Simulation summary

- rhombohedral Ag6AsPO8 (R3), -1.5% isotropic strain within the (10-10) plane: GW (G₀W₀@PBE) theoretical smallest direct gap 1.499 eV
- trigonal Al6Se5S (P3m1), (0001) biaxial strain, ε∥ = +3%, ε⊥ = 0: rev-vdW-DF2 hole mass (harmonic mean over directions) 0.426 m_e, energy relative to the unstrained cell 15.04 meV/atom, mean in-plane stress, positive in tension 3.154 GPa
- rocksalt HfC (Fm-3m): r2SCAN meta-GGA (remark: without LO-TO splitting) highest zone-center phonon 420 cm-1
- tetragonal TiRu4Al3 (P4/mmm): r2SCAN meta-GGA formation energy -0.79 eV/atom
- cubic NbWMn2 (Pm-3m): DFT-LDA (remark: doubtful: it includes the strain energy of another functional's geometry) energy relative to the Fm-3m order 5.749 meV/atom
- orthorhombic Mg5Au3 (Cmmm): HSE06 hybrid DFT theoretical band gap 0.00 eV
- hexagonal PdSe (P6_3/mmc): DFT-LDA bulk modulus 138 GPa
- orthorhombic CsPbBr3 (Pnma), -1.5% isotropic strain within the (010) plane: r2SCAN meta-GGA electron effective mass 0.71 m_e
- cubic ZnSe (I-43m): GW (G₀W₀@HSE06) onset of strong absorption (10 per μm) 4.187 eV, reflectance at 589 nm 14.70 %, refractive index at 589 nm 2.244, extinction coefficient at 589 nm 0.000, refractive index at 193 nm 2.239, extinction coefficient at 193 nm 1.093 [experiment: ZnSe (F-43m): refractive index 2.4 (at 2500 nm)]
- tetragonal MgV4Co5 (P4/mmm): DFT (PBEsol) (remark: doubtful) magnetic moment 0.64 μB/atom
- tetragonal LiO4Cl (P4_2/nmc): DFT (PBEsol) static dielectric constant 5.5
- CrCo4 (I4/m): DFT (PBEsol) (remark: doubtful) formation energy 0.05 eV/atom
- Ge3SiC2 (P1), at 5 GPa: r2SCAN meta-GGA lattice constant a 3.391 Å, lattice constant b 4.927 Å, lattice constant c 5.902 Å, density 5.249 g/cm³, mean distance to the nearest neighbour 1.845 Å
- tetragonal Cs2OsCl2Br4 (I4/mmm): v2-sregTM density of states within about 0.2 eV of the Fermi level 0.440 states/eV per atom, spin polarisation near the Fermi level -99.93 %, largest spin moment on one atom 1.511 μB
- tetragonal HfZrIr2Co2In2 (P-4m2), (001) biaxial strain, ε∥ = -2.4%, ε⊥ = 0: HSE03 magnetic moment 0.26 μB/atom
- hexagonal Ni2PbGa2 (P6_3/mmc), with the lattice vectors of Pt2PbGa2: r2SCAN meta-GGA theoretical band gap 0.00 eV
- tetragonal SrCrFeP2 (I-4m2): r2SCAN meta-GGA bulk modulus 85 GPa
- rhombohedral Rh3Zn2 (R-3m): optPBE-vdW density of states within about 0.2 eV of the Fermi level 1.089 states/eV per atom
- monoclinic CoAg (P2_1/m): PBEsol+DMFT largest lasting moment of a d shell in the paramagnet 1.388 μB, largest instantaneous moment of a d shell 1.774 μB, mass enhancement of the quasiparticles 4.869
- trigonal Cd5ZnSSe5 (P3m1): r2SCAN meta-GGA formation energy -0.74 eV/atom
- MnPt (Amm2): optPBE-vdW (remark: not the ground state) density of states within about 0.2 eV of the Fermi level 0.862 states/eV per atom, spin polarisation near the Fermi level -7.13 %, largest spin moment on one atom 3.776 μB [experiment: MnPt (tetragonal, P4/mmm): ordered moment 4.3 μB (for Mn, 290 K)]
- BaCuZnGe2 (I-4m2): r2SCAN meta-GGA density 6.598 g/cm³, mean distance to the nearest neighbour 2.737 Å, lattice constant a 4.418 Å, lattice constant c 10.61 Å, mean distance from the Ba site to its 16 nearest neighbours 3.425 Å
- HfPd (P4/nmm): HSE06 hybrid DFT theoretical band gap 0.00 eV
- monoclinic NiAgCu2 (P2/m), (100) biaxial strain, ε∥ = +2%, ε⊥ = 0: HSE06 hybrid DFT theoretical band gap 0.00 eV
- PbCoC2O6 (R-3m): SevenNet-l3i5 (machine-learned potential) volume 12.1 Å³/atom
- Ga4AlN2P3 (R3m): r2SCAN meta-GGA volume 16.3 Å³/atom
- tetragonal SrAgTeF (P4/nmm): r2SCAN meta-GGA bulk modulus 52 GPa
- tetragonal Ga2TeSe4 (I4/m), +2% [001] uniaxial strain: PET-MAD-S 1.6 (machine-learned potential) energy relative to the unstrained cell 2.427 meV/atom, uniaxial stress, positive in tension 1.458 GPa
- monoclinic PdGeSe4 (P2/m), +3% isotropic strain within the (100) plane: r2SCAN-L theoretical band gap 0.00 eV
- tetragonal Zn4SSe2Te (I-42m): HSE06 hybrid DFT theoretical band gap 2.34 eV
- Sc2GeTe (I-42d): PET-OMat-S (machine-learned potential) volume 32.4 Å³/atom
- orthorhombic Ca4Pd4AlCd (Pmmm): r2SCAN meta-GGA density 5.395 g/cm³, mean distance to the nearest neighbour 2.808 Å, lattice constant a 4.314 Å, lattice constant b 5.844 Å, lattice constant c 8.858 Å, mean distance from the Pd site to its first shell of neighbours 2.904 Å